First-principles data

When F on O's site next to interstitial F in InGaZnO4 (P2/m) (Ga and Zn ordered in rows, charge +2, spin 1, on the O site with 2 Ga and 2 Zn at a mean 1.99 Å, about C1 symmetry, nucleus: Zn with 5 O at 1.96 to 2.13 Å, 5.05 Å from the atom with the most spin) is calculated with PBEsol on HSE06 geometries (remark: the defect's images may have set the spin's place), the quadrupole coupling constant of ⁶⁷Zn is -9.07 MHz and the net spin within the atom's Voronoi cell is 0.022 electrons.
We ran DD-PBE0 on HSE06 geometries on the Mn_{Zn} defect in B4 zinc oxide (charge +2, spin 3/2, about Cs symmetry, nucleus: Zn with 4 O at 1.94 to 2.13 Å, 3.28 Å from the atom with the most spin, mean of 3 alike) and found that its quadrupole coupling constant of ⁶⁷Zn is 26.9 MHz and its net spin within the atom's Voronoi cell is 0.004 electrons.